Calculated properties

Task: estimate the GGA-PBEsol result for Pd₂CaSrO₆ in No. 38.
Answer: cell volume per atom 11.6 Å³ per atom

Q: What does GGA-PBEsol give for YSc2AlN4 in Pm?
A: The m_e* is 0.71 m_e.

Task: estimate the TASK result for SnSr₂ in No. 225.
Answer: harmonic average of the effective mass of holes over crystal directions 0.755 m_e

Task: estimate the r2SCAN+rVV10 result for MnSeF in No. 156 (+1.5% shear strain between [11-20] and [1-100]) (remark: without LO-TO splitting).
Answer: highest-frequency Γ mode without LO–TO splitting 314 1/cm